crystal; symmetry; system; method; result; measured
pyrophyllite dehydroxylate (Al2Si4O11); -; -; r²SCAN+D4; "density 2.61 g/cc; energy above the convex hull of competing phases 52 meV per atom"; -
(1 0 0)-oriented orthorhombic CuHg2Te3 surface; #44; slab: large; r²SCAN; "ΔE_H* (r2SCAN) -0.07 eV; ΔE_S* (r2SCAN) 0.05 eV; r2SCAN adsorption energy of H relative to that of S -0.12 eV"; -
B1 MgSe; -; -; HSE06; "computed minimum direct band gap 3.59 eV; computed band gap with SOC 2.52 eV"; MgSe (zinc blende, F-43m): band gap 4.05 eV (300 K)
(3 0 1)-oriented tetragonal Co8Si surface; #139; -; r²SCAN; "ΔE_H* (r2SCAN) -0.664 eV; r2SCAN Ead(CO) -1.85 eV; ΔE(H*) − ΔE(CO*) computed with r2SCAN 1.18 eV"; -
(1 1 1)-oriented cubic Nb3Co3C surface; #227; -; r²SCAN; surface energy γ 2.4 J m⁻²; -
orthorhombic TeF4; #19; -; r²SCAN+rVV10; incompressibility 20 GPa; -
trigonal Bi4As2S3; #164; -; HSE06 with spin-orbit coupling; "HSE06 direct–fundamental gap difference including SOC 0.20 eV; HSE06 band gap reduction due to spin-orbit coupling 0.83 eV"; -
monoclinic ZrSeS2; #11; -; vdW-DF3-opt2; "density 4.43 g/cc; energy above the convex hull of competing phases 62 meV per atom"; -
orthorhombic SrCa2CdO4; #65; -; r²SCAN; "density 4.97 g/cc; energy above the convex hull of competing phases 33 meV per atom; cohesive energy (E_coh) 4.94 eV atom⁻¹"; -
trigonal Cs2SnSb2S6; #147; -; r²SCAN; mean atomic volume 31 Å³/atom; -
TaSe; P-6m2; -; r²SCAN; net spin moment 0.0 μ_B/atom; -
monoclinic BiTa3O9; #11; neutral vacant O site; r²SCAN; change in total cell magnetization due to one vacancy 0.00 μ_B; -